- MoVCaSrO6 [C2/c, #15]: r²SCAN cell volume per atom 12 A^3/atom
- Ag5Ti2B2 [P-3m1, #164], spin-orbit: if heavy: r²SCAN ρel-ph (T = 300 K, lowest-resistivity direction) 4.82 μΩ-cm, resistivity anisotropy ρ_max/ρ_min 14.98, electrical resistivity due to phonon scattering at 77 K in the Ziman approximation, using r2SCAN with any correction for spin-orbit interaction 1.08 μΩ-cm, d ln ρe-ph/dT at T = 300 K (r2SCAN, SOC-corrected where applicable) 0.378 % per K, r2SCAN Drude scattering time τ of electrons at 300 K, including any SOC correction 28.1 fs, Drude plasma energy at the r2SCAN level, with any correction for the spin-orbit interaction 4.98 eV
- Li3O(NO3) [P63/mmc]: r2SCAN+rVV10 G 15 GPa, Young's modulus 41 GPa
- BiLiCs2O3 [Pnma, #62]: r²SCAN κ_lat along the a axis at 300 K from the phonon Boltzmann equation in r2SCAN 0.33 W m-1 K-1, component of the lattice thermal conductivity tensor along b at 300 K (DFT-r2SCAN, BTE) 1.09 W m-1 K-1, κph ∥ c (300 K, BTE, r2SCAN) 0.52 W m-1 K-1, r2SCAN BTE mean free path Λ50 at 50% thermal conductivity accumulation at 300 K 5.9 nm, isotope-pure κph at T = 300 K, averaged over directions (BTE, r2SCAN) 0.65 W m-1 K-1, four-phonon contribution to the total scattering rate of heat-carrying phonons at 300 K (BTE, r2SCAN) 19.0 %
- chrysoberyl (Al2BeO4): HSE calculated direct band gap 8.33 eV [lab value: band gap 9.0 eV (approximate value)]
- MgCa3O [Pm-3m, #221]: anisotropic Eliashberg theory in r2SCAN anisotropic Eliashberg Tc (r2SCAN, with any spin-orbit correction) 0.0 K
- ScHS [P-6m2, #187]: r²SCAN net magnetic moment μ 0.0 μB/atom
- BeLiSb [R3m, #160]: HSE06 with spin-orbit coupling where it matters conduction-band effective mass 0.41 m₀
- zircon-type VYbO4: r²SCAN (remark: the magnetic order is undecided) net magnetic moment μ 0.0 μB/atom
- Sc2Te3 [C2/m, #12]: r2SCAN with spin-orbit coupling E_inv (r2SCAN, negative for inverted bands) 0.15 eV
- BaRe2C2 [I4/mmm]: r²SCAN cell volume per atom 18 A^3/atom
- TiNiCu3 [Cm]: r²SCAN cell volume per atom 12 A^3/atom
- MgPdI4 [P-1]: DFT-LDA ρ 5.62 g/cm3, ΔE vs. competing phases 56 meV/atom
- IrRh2 [P6_3/mmc, #194]: r²SCAN formation energy per atom 0.0 eV/atom
- Al7Te10 [R32, #155]: HSE calculated band gap 2.1 eV
- PbTe [P6_3/mmc, #194]: r²SCAN compression modulus 42 GPa [lab value: PbTe (rock-salt, Fm-3m): bulk modulus 41 GPa]